According to DFT (PBEsol), Ta6FeC3S6 (space group C2/m) has a theoretical band gap of 0.00 eV.
According to TM, Pb2TaO4 (space group I4/mmm, No. 139) (on the lattice of Ba2TaO4) has a density of states within about 0.2 eV of the Fermi level of 0.413 states/eV per atom.
At the Stillinger-Weber (force field) level, Cd3Hg3S2Te4 (space group P3m1) shows a lowest optical phonon at the zone centre (negative if imaginary) of 23.00 cm⁻¹.
At the MACE-MPA-0 (machine-learned potential) level, V8CrMo (space group C2/m) shows an energy of formation of -0.04 eV/atom.
According to r2SCAN meta-GGA, LuCuO3 (space group R-3c) (on the lattice of LaCuO3) has a density of states within about 0.2 eV of the Fermi level of 0.267 states/eV per atom.
According to DFT (PBEsol), Ta3NbN4 (space group Imm2, No. 44) (-0.5% biaxial strain in the (010) plane) has a volume of 10.6 Å³/atom.
At the DFT-LDA level, Ba3GeS4 (space group P4/mmm, No. 123) shows an onset of strong absorption (10 per μm) of 1.817 eV, a reflectance at 589 nm of 37.72 %, a refractive index at 589 nm of 3.577, an extinction coefficient at 589 nm of 1.423, a refractive index at 193 nm of 2.112 and an extinction coefficient at 193 nm of 1.789.
At the r2SCAN meta-GGA level, Hf3Pt2NiSi3 (space group P3m1, No. 156) shows a bulk modulus of 172 GPa.
According to GW (G0W0@HSE06), AgIrS2 (space group P-3m1, No. 164) has a theoretical smallest direct gap of 1.525 eV.
According to SCAN+rVV10, Sc3GeN2 (space group P63/mmc, No. 194) (remark: doubtful: it includes the strain energy of another functional's geometry) has an energy of formation of -1.79 eV/atom.
At the DFT (PBEsol) level, Mg8SeTe7 (space group Pmm2, No. 25) shows a theoretical band gap of 2.15 eV.
At the rVV10 level, GeF4 (space group C2/c, No. 15) shows a mean electron mass of 0.71 m_e.